We ran MACE-MPA-0 (machine-learned potential) on HfMnIr2Co2Al2 (space group P-4m2) and found that its E_form is -0.62 eV per atom.
When La2Co2Ga (space group R-3m) is calculated with LDA, the E_form is -0.17 eV per atom.
When YbFeIn₂ (space group #63) is calculated with MACE-MPA-0 (machine-learned potential), the E_form is -0.12 eV per atom.
We ran PBEsol on CuTaF₆ (space group #132) and found that its E_form is -2.60 eV per atom.
We ran LDA on LuCoAl₄ (space group #63) (remark: doubtful: it includes the strain energy of another functional's geometry) and found that its E_form is -0.52 eV per atom.
We ran PET-MAD-S 1.6 (machine-learned potential) on VGa (space group #63) and found that its E_form is -0.19 eV per atom.
When W₂ZnC (space group #166) is calculated with LDA (remark: doubtful: it includes the strain energy of another functional's geometry), the E_form is 0.17 eV per atom.
We ran PBEsol on Rb₃CoH₆ (space group #225) and found that its E_form is -0.25 eV per atom.